Calculated properties

At the vdW-DF3-opt1 level, Ba3Sr4 in I4/mmm shows an electronic DOS in a window of about ±0.2 eV centered on the Fermi energy of 1.364 states/eV per atom.
According to DFT-HSE06, the (010) face of WTi2VC4 in C2/m (slab thickness = 7.5 Å) has an electronic DOS in a window of about ±0.2 eV centered on the Fermi energy of 0.277 states/eV per atom.
At the DFT-HSE06 level, the (10-10) face of PtAg in P-3m1 (slab thickness = 9.6 Å) (remark: doubtful: the cells may differ in a second way, such as a distortion that only some of them made, so their differences needn't come from the stated change) shows an electronic DOS in a window of about ±0.2 eV centered on the Fermi energy of 0.519 states/eV per atom.
According to WC, the (001) face of NbNi2 in I4/mmm (slab thickness = 7.8 Å) has an electronic DOS in a window of about ±0.2 eV centered on the Fermi energy of 1.028 states/eV per atom.
At the r2SCAN+SOC level, the (100) face of CeRu2P2 in I4/mmm (slab thickness = 8.0 Å) shows an electronic DOS in a window of about ±0.2 eV centered on the Fermi energy of 1.113 states/eV per atom.
According to DFT-r2SCAN, Sc3Cu2Al in P4/mmm has an electronic DOS in a window of about ±0.2 eV centered on the Fermi energy of 0.594 states/eV per atom.
At the HSEsol level, La3Rh2In3 in C2/m shows an electronic DOS in a window of about ±0.2 eV centered on the Fermi energy of 0.401 states/eV per atom.
According to DFT-r2SCAN, a slab cut parallel to the (001) plane of MgZr (film thickness ~10 Å, {100}-oriented with respect to the parent cubic axes) has an electronic DOS in a window of about ±0.2 eV centered on the Fermi energy of 1.231 states/eV per atom.
According to r2SCAN+SOC, CaAuZn3 in I4mm has an electronic DOS in a window of about ±0.2 eV centered on the Fermi energy of 0.438 states/eV per atom.
According to DFT-PBEsol, the (110) face of Ti4AgAl5 in P4/mmm (slab thickness = 8.0 Å) has an electronic DOS in a window of about ±0.2 eV centered on the Fermi energy of 0.888 states/eV per atom.
According to DFT-PBEsol, the (100) face of Mn2Pd6Ag in C2/m (slab thickness = 4.1 Å) (remark: not the ground state) has an electronic DOS in a window of about ±0.2 eV centered on the Fermi energy of 0.710 states/eV per atom, a spin polarization near the Fermi level of -20.89 % and a largest local magnetic moment (spin contribution) of 4.108 Bohr magnetons.
According to DFT-HSE06, TaNbMo2 in Cmm2 has an electronic DOS in a window of about ±0.2 eV centered on the Fermi energy of 0.590 states/eV per atom and an average v_F of 6.633 10⁵ m/s.